First-principles data

Q: What does r2SCAN give for CoRh2O4 (Fd-3m) (+2% biaxial strain in the (001) plane)?
A: The net moment is 0.00 μB/atom.

In experiments on unstrained FeB (Pnma), the saturation moment per atom is 0.56 μB (extrapolated to 0 K).
Q: What does LDA give for β-FeB (Pnma) (+1.6% biaxial strain in the (001) plane, other dimensions held)?
A: The net moment is 0.55 μB/atom.

Task: estimate the WC result for CaBeTiPb₂ (P4/nmm, No. 129).
Answer: net moment 0.00 μB/atom

Task: estimate the PBE result for MgFeO$_2$ (R$\bar{3}$m, #166) (+3% strain along the [1$\bar{1}$00] axis, no transverse cell relaxation).
Answer: net moment 1.00 μB/atom